DFT results

HSE06 hybrid DFT predicts that a titanium–strontium defect pair (TiHf–SrHf) in monoclinic hafnia [No. 14] (charge -1, spin 1/2, about C1 symmetry, nucleus: Hf with 7 O at 1.98 to 2.31 Å, 2.2 Å from the atom with the most spin) (remark: this charge is never the stable one; the isotropic part lacks core polarization) has a ¹⁷⁷Hf HFC principal value Aii (lowest in magnitude) of -18.6 MHz, a principal component of A(¹⁷⁷Hf) with the second-largest magnitude of -19.9 MHz and a largest-magnitude principal value of the ¹⁷⁷Hf hyperfine tensor of -21.2 MHz. HSE06 hybrid DFT predicts that a substitutional copper impurity at the hafnium site (CuHf) in zircon-type hafnium silicate (charge -2, spin 1/2, about C2v symmetry, nucleus: Hf with 8 O at 2.01 to 2.30 Å, 3.57 Å from the atom with the most spin, mean of 2 alike) (remark: hardly checked against measurements for such a metal; the isotropic part lacks core polarization) has a ¹⁷⁷Hf HFC principal value Aii (lowest in magnitude) of -1.10 MHz, a principal component of A(¹⁷⁷Hf) with the second-largest magnitude of -1.26 MHz and a largest-magnitude principal value of the ¹⁷⁷Hf hyperfine tensor of -1.27 MHz. HSE06 hybrid DFT gives a silicon–hafnium defect pair (SiAl–HfAl) in 2H-aluminum nitride (charge -1, spin 1/2, about Cs symmetry, nucleus: Hf with 5 N at 2.00 to 2.93 Å and 1 Si at 2.58 Å, part of the defect and with the most spin) (remark: hardly checked against measurements for such a metal; the orbital term is left out, and may be large; the isotropic part lacks core polarization) a ¹⁷⁷Hf HFC principal value Aii (lowest in magnitude) of -3.84 MHz, a principal component of A(¹⁷⁷Hf) with the second-largest magnitude of -9.04 MHz and a largest-magnitude principal value of the ¹⁷⁷Hf hyperfine tensor of -32.5 MHz. HSE06 hybrid DFT predicts that a silicon–lanthanum defect pair (SiHf–LaZr) in HZO [No. 7] (polar orthorhombic phase, Hf and Zr in alternate (001) planes, charge 0, spin 1/2, about C1 symmetry, nucleus: Hf with 7 O at 2.09 to 2.32 Å, 3.44 Å from the atom with the most spin) (remark: a lower, rearranged state exists; the isotropic part lacks core polarization) has a ¹⁷⁷Hf HFC principal value Aii (lowest in magnitude) of -10.5 MHz, a principal component of A(¹⁷⁷Hf) with the second-largest magnitude of -11.4 MHz and a largest-magnitude principal value of the ¹⁷⁷Hf hyperfine tensor of -11.9 MHz.